Computed values

We ran SOGGA11 on YSc₂Ga₂N₅ (#139) and found that its theoretical band gap is 0.41 eV.